Computed values

Formula & Symmetry & observed & Functional & Remark & Bulk modulus B [GPa] \\
\hline
Al3InP2Sb2 & Cm & - & PET-MAD-S 1.6 (machine-learned potential) & - & 60 \\
Hf2 S6 Zr1 & C2/m & - & PET-OMAD-S+D3(BJ) (machine-learned potential) & - & 49 \\
Mg4ZnO5 & Immm & - & MACE-MPA-0 (machine-learned potential) & - & 153 \\
Al4 Cu1 Ti1 & Amm2 & - & SevenNet-l3i5 (machine-learned potential) & - & 99 \\
B4 Co1 Cr2 Fe1 Mo2 & P2/m & - & SevenNet-l3i5 (machine-learned potential) & - & 278 \\
Al3 As1 P2 & P3m1 & - & PET-OMat-S (machine-learned potential) & - & 77 \\
Al1 Ga1 N1 P1 & P3m1 & - & PET-OMAD-S (machine-learned potential) & - & 110 \\
Al4 Cu1 Ir1 & I422 & - & SevenNet-0 (machine-learned potential) & - & 110 \\
CaPbZrTiO6 & Pm & - & MACE-MPA-0 (machine-learned potential) & doubtful: it relaxed to a cell whose proportions differ from the given one's by over 8% & 74 \\
As1 In3 P2 & P-3m1 & - & GFN1-xTB (tight binding) & - & 97 \\
Co4 Mo1 Nb1 & F-43m & - & MACE-MPA-0 (machine-learned potential) & - & 212 \\
Mo1 Se1 Te1 & P6₃mc & - & rev-vdW-DF2 & - & 46 \\
Al1 Ga1 In2 O6 & R3 & - & MACE-MPA-0 (machine-learned potential) & - & 180 \\
B1 Co1 Ni1 & Fmmm & - & MACE-MPA-0 (machine-learned potential) & - & 242 \\
rock-salt NaBr & Fm-3m & bulk modulus 19.9 GPa (298 K) & PBEsol+D3(BJ) & - & 27 \\
Al2 Ni1 Pt1 & P2₁ & - & MACE-MPA-0 (machine-learned potential) & - & 173 \\